Simulation summary

Crystal & Case & Theory & Remark & Calculated mean energy of the Sb p level in the gap above the valence band edge [eV] & Calculated lowest energy of the Sb-derived p level in the gap, relative to the valence band maximum [eV] & Calculated top of the in-gap Sb p band, measured from the valence band maximum [eV] & Occupation of the in-gap Sb p state [%] & Percentage of the Sb p defect level within the gap projected onto Sb [%] \\
\hline
bulk AlN (P63mc) in which antimony occupies 2.78% of the nitrogen positions (impurity density 1.3×10²¹ cm⁻³) & periodic array of neutral dopants, at the undoped r2SCAN lattice, no spin-orbit coupling & TASK on r²SCAN geometries & not checked against measurements & 1.84 & 1.57 & 2.21 & 100 & 51 \\